Computed values

A surface Al atom (bonded to 2 O, and to 2 F of the adsorbate; 0.9 Å above the adsorbate-free surface's top heavy atom) beside the adsorbed product of the step MoF6 → MoF5* + F* on bare alpha-Al$_{2}$O$_{3}$ (0001) (adsorbed at a surface density of 0.73 × 10¹⁴ per cm²) was studied in r2SCAN ΔSCF on r2SCAN+rVV10 geometries (remark: its lab check passed, but had no case like this; its calibration, in a metal, may not carry over; the product may have lower forms), where its core-level Al 2p3/2 binding energy (from the vacuum level of the adsorbate-free surface, calibrated to one measured line) equals 78.85 eV.